Calculated properties

Within r²SCAN+rVV10, MgMoOs2 [Fm-3m] is found to have a B0 of 270 GPa.

a (010)-oriented BaHgSnP2 surface [Cc] was studied in r2SCAN, where its E_surf equals 0.6 J m⁻².

Within Meep, on r²SCAN+rVV10 with the gap of HSE06, Rb8Ge4Sb4O3S13I4 [P1] is found to have a wire-grid polarizer extinction ratio at 193 nm of 45.0 dB and a wire grid polarizer transmission (193 nm) of 27 %.

beta-HfMo2O8 [C2/c] was studied in Boltzmann equation in r²SCAN, where its wave-like tunneling fraction of the lattice thermal conductivity at room temperature from the Boltzmann transport equation with r2SCAN equals 16.62 %, its lattice thermal conductivity anisotropy ratio κ_max/κ_min at room temperature (BTE, r2SCAN) equals 1.54, its lowest directional κL at room temperature (r2SCAN, phonon BTE) equals 1.95 W/m-K, its average frequency-normalised phonon linewidth at room temperature (Boltzmann transport, r2SCAN) equals 2.56 % and its isotropic average of the lattice thermal conductivity tensor at room temperature (Boltzmann transport, r2SCAN meta-GGA) equals 2.44 W/m-K.

Within HSE06, ordered In0.5Ga0.5S [P63mc] is found to have an electron complexity factor (HSE06) of 1, a smallest principal electron effective mass (HSE06) of 0.20 m0, an effective mass m* of electrons along the axis of largest mass from the HSE06 hybrid functional of 0.24 m0, a minimum vertical separation between the two lowest conduction bands near the CBM (HSE06) of 0.51 eV, an assured Fermi surface complexity factor for electrons from HSE06 of 1 and an assured HSE06 electron DOS effective mass of 0.21 m0.

Within r2SCAN, a (11-1) slab of La2O2(O2) [C2/m] is found to have an E_surf of 0.7 J m⁻².

Within r2SCAN, ZnGaGeN3 [Pna21] is found to have a maximum directional lattice thermal conductivity at room temperature from the Boltzmann transport equation with r2SCAN of 78.03 W/m-K.

TbOs4B4 [P42/n] was studied in r²SCAN+rVV10 (remark: 4f moments left out), where its magnetic moment per atom equals 0.0 μ_B/atom.

Within r²SCAN+rVV10, In2SnTe3 [P3m1] is found to have a calculated smallest valence-to-conduction band separation at the same k-point of 0.33 eV.

Al2Ti2GeO9 [R-3c] was studied in a fit to the RPA's screening (on r²SCAN's bands), where its range-separation parameter of the model dielectric function equals 1.47 Å⁻¹.

K2Ge2O3 [I213] was studied in HSE06, where its calculated smallest valence-to-conduction band separation at the same k-point equals 2.51 eV and its calculated band gap including spin-orbit coupling equals 2.43 eV.

CuMgTiO4 [Imma] was studied in r²SCAN+U (remark: without LO-TO splitting), where its highest Γ-point phonon frequency equals 698 cm-1.

AgBiS2 [C2/c] (temperature: 300) was studied in HSE06, where its maximum directional lattice thermal conductivity κ_lat at room temperature (BTE with HSE06 force constants) equals 0.87 W/m-K, its average lattice thermal conductivity without isotope scattering at room temperature from the Boltzmann transport equation using HSE06 equals 0.66 W/m-K, its 4ph share of the total scattering rate of heat-carrying phonons at room temperature (HSE06 phonon BTE) equals 20.0 %, its Λ50 at room temperature (phonon BTE, HSE06) equals 15.7 nm, its phonon thermal conductivity along a at room temperature from the BTE with HSE06 force constants equals 0.73 W/m-K and its phononic thermal conductivity κph parallel to the crystallographic b axis at room temperature from the BTE at the HSE06 level equals 0.57 W/m-K. Measurements on AgBiS2 (phase not stated) find a thermal conductivity of 0.68 W/(m K) (298 K, lattice part, n-type).

Within r²SCAN+rVV10, MoB2Te4 [P-6m2] (temperature: 300) is found to have a κL along c at room temperature (r2SCAN-BTE) of 1.32 W/m-K.

Within PBEsol, L21 MgNi2Sb is found to have a magnetic moment per atom of 0.0 μ_B/atom.

MgP2 [Pna21] was studied in r2SCAN, where its BTE-calculated LTC along the a axis at room temperature using r2SCAN equals 10.81 W/m-K, its phonon thermal conductivity along b at room temperature from r²SCAN Boltzmann transport calculations equals 11.89 W/m-K, its κL along c at room temperature (r2SCAN-BTE) equals 14.98 W/m-K, its phonon mean free path at 50% cumulative lattice thermal conductivity at room temperature (BTE, r2SCAN) equals 128.4 nm, its directionally averaged lattice thermal conductivity κl at room temperature for a monoisotopic composition (Peierls–Boltzmann equation, r2SCAN) equals 12.68 W/m-K and its fractional four-phonon contribution to the inverse lifetime of heat-carrying phonons at room temperature from Boltzmann transport theory at the r2SCAN level equals 7.5 %.

Ge4S5 [C2/m] was studied in r²SCAN+rVV10, where its B0 equals 49 GPa.

Within r²SCAN+U, the (1-10) surface of NaAg3Bi2Ni4V6O24 [P-1] (remark: perhaps lowered by a distortion) is found to have an E_surf of 0.6 J m⁻².

Ga2GeSe [I-42d] was studied in r²SCAN+rVV10, where its E_form equals -0.3 eV atom⁻¹.

Within PBEsol, a (213)-oriented MgCu2Si2 surface [I4/mmm] is found to have an E_surf of 1.2 J m⁻².

Within r2SCAN, ThOs4Sb12 [Im-3] is found to have a density ρ of 9.99 g/cm^3, a formation energy ΔEcp relative to the most competing phases of -16 meV atom⁻¹ and a cohesive energy (E_coh) of 4.28 eV atom⁻¹.

Within HSE06, Li4Al4Ti2Nb4WO25 [P1] is found to have a calculated smallest valence-to-conduction band separation at the same k-point of 2.76 eV.

Within r²SCAN+U+rVV10, CuZn4O5 [I-4] is found to have a calculated band gap of 1.0 eV.

WC-type MoN [P-6m2] was studied in r2SCAN, where its E_form equals -0.4 eV atom⁻¹. Experimentally, MoN (phase not stated) has a formation enthalpy of -70 kJ/mol.

BaInO [Pmma] was studied in PBEsol, where its volume per atom equals 22 Å3/atom.

CaLu2O4 [P2/m] was studied in HSE06, of the electrons alone, at long wavelengths, where its birefringence equals 0.136 and its refr. index equals 1.831.

Ir2Ga3 [P-3m1] was studied in r2SCAN, where its current spin polarization P (majority minus minority) equals 0.00 %, its ωp,min over all directions equals 4.52 eV, its plasma frequency maximized over polarization directions equals 6.43 eV, its resistivity–mean free path product equals 9.6 10⁻¹⁶ Ω m², its ρ0λ along the optimal transport axis equals 8.0 10⁻¹⁶ Ω m² and its (ρλ)_max (worst axis) equals 15.5 10⁻¹⁶ Ω m².

Within HSE06+D3, AlSb [F-43m] is found to have an E_form of -0.2 eV atom⁻¹. Experiment gives it a formation enthalpy of -50.2 kJ/mol (zincblende, 300 K).

Within r2SCAN, Al4Zr3O12 [P4/nbm] is found to have an E_form of -3.4 eV atom⁻¹.

CuSbSe [Pnma] was studied in r²SCAN+rVV10, where its volume per atom equals 24 Å3/atom.

LiScO2 [Pnma] was studied in r²SCAN+rVV10, where its magnetic moment per atom equals 0.0 μ_B/atom.

a (01-12)-oriented BiCuTe2 surface [P3m1] was studied in r2SCAN, where its E_surf equals 0.2 J m⁻².